## RbAg2Te2 in #11
r2SCAN+rVV10 results
volume: 28 Å³/atom

## CaYCu4Be3Al3 in #5
DFT-r2SCAN results
shear modulus: 68 GPa
Young's modulus: 167 GPa

## CaScTiO4F in #62
DFT-HSE06 results
volume: 13 Å³/atom

## Ni2CuAl(110) surface in #139, no spin
DFT-r2SCAN results
surface energy: 2.4 J/m2

## Zr2Ta4C5 in #12
DFT-r2SCAN results
formation energy: -0.9 eV/atom

## KLaIn2Pb2 in #139
r2SCAN+rVV10 results
bulk modulus: 39 GPa

## Ba2CaCrO6 in #225
r2SCANh results
magnetic moment: 0.0 μB/atom

## KNbMo2Se6 in #189
DFT-r2SCAN results
magnetic moment: 0.0 μB/atom

## InV3O9 in #188
DFT-r2SCAN results
formation energy: -2.4 eV/atom

## Zn2SnSiN4 in #7
DFT-r2SCAN results
shear modulus: 92 GPa
Young's modulus: 236 GPa

## Ag8Hg3RhSn4Te8Se8 in C2, (001) surface
r2SCAN+rVV10 results
surface energy: 0.3 J/m2

## Ti2ZnN in #63
RPBE results
remark: −1.98 eV on another face
adsorption energy of CO by RPBE: -1.04 eV

## Ag5CrF8 in #58
DFT-r2SCAN results
formation energy: -1.7 eV/atom

## corundum-type Co2O3
r2SCAN+U results
shear modulus: 172 GPa
Young's modulus: 428 GPa

## Zr12CdTlC6Te4 in #143
DFT-r2SCAN results
magnetic moment: 0.0 μB/atom

## HgV2O6 in #12
r2SCAN+rVV10 results
magnetic moment: 0.0 μB/atom

## CuV2O4 in #227
DFT-r2SCAN results
magnetic moment: 0.4 μB/atom

## Zr4Ta2Pd16Ga7 in #123
DFT-r2SCAN results
bulk modulus: 173 GPa

## CsBa4Nb5WO20 in #47
DFT-r2SCAN results
formation energy: -3.0 eV/atom

## V2O5 in Pnma, interstitial He
DFT-r2SCAN results
binding energy of one added He atom: -0.36 eV
volume that one added He atom takes up: 14.3 Å³
change of the cell's net moment with one He atom added: 0.00 μB

## PrCoB4 in #139
DFT-r2SCAN results
shear modulus: 159 GPa
Young's modulus: 373 GPa

## ZnBeTe2 in #122
r2SCANh results
volume: 25 Å³/atom

## BiTa6O10(AsO4)5(001) surface in #81, against: Si
r2SCAN+rVV10 results
semilocal ionisation energy: 9.87 eV
semilocal electron affinity: 7.91 eV

## U3Zr4P8 in R-3m
DFT-r2SCAN results
shear modulus: 64 GPa
Young's modulus: 157 GPa